Task: estimate the r²SCAN+rVV10 result for the band of the N-H stretch of hydrogen-bonded NH bonded to C and Si (one mode per cell) at the reacting site before the step O-H* + O-SiH2(NHtBu)* → (O)2SiH2* + tBuNH2 (earlier: SiH2(NHtBu)2 binds at O-H and loses NHtBu as tBuNH2) on amorphous InGaZnO4 slab bearing 6.9 OH per square nanometer of surface (1.2 nm² supercell) (remark: not checked against measurements; one small patch, and a learned potential made the glass).
Answer: out-of-plane IR intensity per cell 82 km/mol

Q: What does rev-vdW-DF2 give for the band of the Si-O stretch of OH bonded to Si (mixed with the motion of the slab's own bonds; the higher in wavenumber of 2 such; one mode per cell) at the reacting site before the step O-HfCl3* + O → O-HfOCl2* + Cl (earlier: HfCl4 binds at O-H and loses Cl as HCl) on (101) surface of α-cristobalite SiO2 with 4.9 Q³ silanols/nm² (1.6 nm² supercell) (remark: not checked against measurements)?
A: The out-of-plane IR intensity per cell is 0.2 km/mol.

Task: estimate the r²SCAN+rVV10 result for the band of the skeletal bend at N bonded to two C, Hf and Si (mixed with the skeletal bend at Si bonded to N and three Si; Hf-N stretch of N bonded to two C, Hf and Si; one mode per cell) at the reacting site after the step Hf(NEtMe)4 → Hf(NEtMe)3* + NEtMe* on p(2×2) buckled-dimer reconstruction of clean Si(100) (1.2 nm² supercell) (remark: not checked against measurements; the product may have lower forms).
Answer: out-of-plane IR intensity per cell 0.1 km/mol

Q: What does r²SCAN+rVV10 give for the band of the symmetric C-H stretch of CH3 bonded to Si (2 modes per cell) at the reacting site after the step SiMe3(NMe2) → SiMe3* + NMe2* on MgO(100) (bare) (1.4 nm² supercell) (remark: not checked against measurements; the product may have lower forms)?
A: The out-of-plane IR intensity per cell is 1.3 km/mol.

Q: What does r²SCAN+rVV10 give for the band of the twist of CH2 bonded to C and three Ru (mixed with the rock of CH3 bonded to C; 2 modes per cell) at the reacting site after the step ZnEt* → Zn* + Et* (earlier: ZnEt2 dissociates at its bond to Et) on bare Ru(0001) surface (1.0 nm² supercell) (remark: not checked against measurements; the product may have lower forms)?
A: The out-of-plane IR intensity per cell is 0.0 km/mol.

Task: estimate the rev-vdW-DF2 result for the band of the twist of CH2 bonded to C and Ir (mixed with the bend of CH bonded to two C and Pt; one mode per cell) at the reacting site after the step Pt(MeCp)Me3 → C9H15Pt* + H* (Pt(MeCp)Me3 dissociates at a C-H bond of the ring's methyl) on O/Ir(111) at θ = 1/4 ML, fcc hollow sites, (2×2) (1.0 nm² supercell) (remark: not checked against measurements; the product may have lower forms).
Answer: out-of-plane IR intensity per cell 0.8 km/mol

Task: estimate the PBEsol result for the band of the O-H stretch of OH bonded to three Y (2 modes per cell) at the reacting site before the step O-H* + MoO2Cl2 → O-MoO2Cl* + HCl on hydroxyl-bearing (111) face of Y2O3 (bixbyite structure) with 3.1 OH per nm² in bridging sites (1.9 nm² supercell) (remark: not checked against measurements).
Answer: out-of-plane IR intensity per cell 22 km/mol

Q: What does r²SCAN+rVV10 give for the band of the wag of NH2 bonded to Si (mixed with the motion of the slab's own bonds; 6 modes per cell) at the reacting site before the step N-H* + HfCl4 → N-HfCl3* + HCl on β-Si3N4(10-10) functionalized with NH2 at 4.5/nm² and NH at 4.5/nm² (1.3 nm² supercell) (remark: not checked against measurements; less sure, as it couples to atoms that were held)?
A: The out-of-plane IR intensity per cell is 170 km/mol.